{"compound": "shorted metal-ferroelectric-metal structure of Pca2_1 Hf0.5Zr0.5O2(001) with N-terminated WN(0001) as top and bottom electrodes", "system": "8 cation planes thick, ordered alloy, NiAs-type WN strained to fit the film, abrupt single-domain model, polarization counted from cubic fluorite", "method": "r2SCAN+rVV10", "remark": "not checked against measurements; the electrode is strained by up to 7.2%; the relaxation didn't fully converge; an electrode reconstructed", "out-of-plane polarization ratio P_mid-film/P_bulk [%]": 135}
{"compound": "amorphous InGaZnO4 with 6.9 OH per nm²", "system": "surface In atom (bonded to 4 O, and to 2 F of the adsorbate; 1.3 Å below the adsorbate-free surface's top heavy atom) beside intact adsorbed WF6, coverage 0.86 per nm²", "method": "r2SCAN ΔSCF on r2SCAN+rVV10 geometries", "remark": "its lab check passed, but had no case like this; one small patch, and a learned potential made the glass; the surface is metastable, as it has a lower form; its calibration, in a metal, may not carry over; a bond of the surface opens", "In 3d5/2 core-level binding energy (CLBE, from the surface's pre-adsorption vacuum level, aligned to one measured peak) [eV]": 449.77}